- silver mercury indium selenide AgHg2InSe4 (I-42m): r2SCAN+rVV10 real dielectric function ε1(633 nm) 10, dielectric loss factor ε″ at 633 nm wavelength 4.8
- Ti2WAu (P4/mmm): r2SCAN real dielectric function ε1(633 nm) 5.4, dielectric loss factor ε″ at 633 nm wavelength 29
- Li2CeFeH8 (P2/m): r2SCAN real dielectric function ε1(633 nm) 6.2, dielectric loss factor ε″ at 633 nm wavelength 2.1
- intermetallic NbMo2 (I4/mmm): r2SCAN real dielectric function ε1(633 nm) -0.69, dielectric loss factor ε″ at 633 nm wavelength 26
- Pt4Sr2Si3Sb (P-4m2): r2SCAN real dielectric function ε1(633 nm) -8.8, dielectric loss factor ε″ at 633 nm wavelength 15
- LaCa2SbN (P4/mmm): r2SCAN real dielectric function ε1(633 nm) 4.5, dielectric loss factor ε″ at 633 nm wavelength 1.7
- intermetallic Ti3Ni12Sn (P4/mmm): r2SCAN real dielectric function ε1(633 nm) -7.2, dielectric loss factor ε″ at 633 nm wavelength 39
- titanium platinum carbide Ti3PtC (Imma): r2SCAN real dielectric function ε1(633 nm) 7.2, dielectric loss factor ε″ at 633 nm wavelength 17
- yttrium copper sulfide Y6CuS4 (Cmcm): r2SCAN real dielectric function ε1(633 nm) -5.8, dielectric loss factor ε″ at 633 nm wavelength 8.2
- intermetallic Rb3Na4Au4 (Immm): r2SCAN real dielectric function ε1(633 nm) -0.52, dielectric loss factor ε″ at 633 nm wavelength 4.1
- intermetallic La2PdCu5 (Cmcm): r2SCAN real dielectric function ε1(633 nm) -5.8, dielectric loss factor ε″ at 633 nm wavelength 14
- erbium nickel germanide ErNiGe2 (Cmcm): r2SCAN real dielectric function ε1(633 nm) 2.5, dielectric loss factor ε″ at 633 nm wavelength 16